When the (10-11) surface of Mg2CdO3 (P-3m1) (ending in half a plane of O over Cd and, on the other side, ending in half a plane of O over Mg, O and Mg) is calculated with r2SCAN meta-GGA, the mean surface energy is 1.29 J/m², the filled surface states above valence top is 0.14 eV, the empty surface states below conduction bottom is 0.66 eV and the mean tensile surface stress averaged over directions is 2.0 N/m.
When Li on the Hg site in AgHg2AlTe4 (No. 121) (in the growth that favours it most) is calculated with r²SCAN+rVV10 with HSE06 band edges, the formation energy with Fermi level in mid gap is 0.21 eV.
We ran r²SCAN with HSE06 band edges on a missing B atom in Ca3SbBO3 (No. 194) (remark: further charges may be stable) and found that its emission width at 300 K (electron capture at charge -2) is 0.53 eV.
When Co on the As site in Cu6Hg3As4S12 (No. 146) (site 9b at 0.17 0.12 0.99, in the growth that favours it most) is calculated with r²SCAN with HSE06 band edges, the formation energy with Fermi level at valence band top (charge 0) is 1.47 eV, the formation energy with Fermi level at valence band top (charge -1) is 2.01 eV, the formation energy with Fermi level at valence band top (charge -2) is 3.30 eV, the formation energy with Fermi level at valence band top (charge -3) is 4.81 eV and the formation energy with Fermi level at valence band top (charge -4) is 6.32 eV.
When the (100) face of δ-Ni3Sb (Ni3Sb-terminated, with Ni3Sb beneath) is calculated with r2SCAN meta-GGA, the outer atoms move out from slab middle (Ni) is -0.08 Å and the outer atoms move out from slab middle (Sb) is 0.15 Å.
We ran r2SCAN meta-GGA on the (0001) surface of SrHf(BO3)2 (R-3) (ending in half a plane of Sr over BO3) and found that its surface energy is 0.89 J/m².
When an O self-interstitial in trirutile MgTa2O6 is calculated with HSE06 hybrid DFT (remark: further charges may be stable), the transition level above valence band (0/-2) is 2.59 eV and the transition level below conduction band (0/-2) is 1.82 eV.
We ran r2SCAN meta-GGA on the (11-20) face of BaTiO3 (No. 194) (terminated by half a layer of O, with O beneath, from the bulk band edges) and found that its ionization potential is 6.05 eV.